Computed values

## Ru₂BiO₆ (ruthenium bismuth oxide) [P3̄1m], +2% biaxial strain in the (0001) plane
r2SCAN results
strain energy: 6.983 meV atom⁻¹
mean in-plane stress (negative in compression): 4.707 GPa

## Sc₂Ga₄AlInO₁₂ [C2], -1% uniaxial strain along [100]
r2SCAN results
strain energy: 0.688 meV atom⁻¹
uniaxial stress (tension positive): -1.737 GPa